{"compound": "ordered In₀.₅Al₀.₅P", "space_group": "P4̄m2", "system": "Ti on the Al site (Ti(Al)), best-case growth conditions for incorporation, μ_Ti = -1.89 eV and μ_Al = -0.74 eV with the elemental standard states as zero", "method": "r²SCAN with HSE06 band edges", "remark": "not checked against measurements", "formation energy in the +1 charge state with the Fermi level at the valence band maximum [eV]": 0.76, "formation energy in the 0 charge state with the Fermi level at the valence band maximum [eV]": 1.75, "formation energy in the -1 charge state with the Fermi level at the valence band maximum [eV]": 3.50, "midgap formation energy [eV]": 1.75}
{"compound": "MgZn7Se8", "space_group": "F-43m", "system": "Bi on Se's site, an ordered alloy, on the 16e site with 4 Zn neighbours at a mean 2.47 Å, in the growth that favours it most, with chemical potentials relative to the elements of 0 eV for Bi and -1.7 eV for Se", "method": "r²SCAN with HSE06 band edges", "remark": "an unsure finite-size correction; not checked against measurements", "formation energy in the +3 charge state with the Fermi level at the valence band maximum [eV]": 0.84}
{"compound": "GaAlSb2", "space_group": "P-4m2", "system": "Zn on Ga's site, an ordered alloy, in the growth that favours it most, with chemical potentials relative to the elements of 0 eV for Zn and -0.3 eV for Ga", "method": "r²SCAN+rVV10 with HSE06 band edges", "remark": "not checked against measurements", "formation energy in the -1 charge state with the Fermi level at the valence band maximum [eV]": 0.54, "midgap formation energy [eV]": -0.01}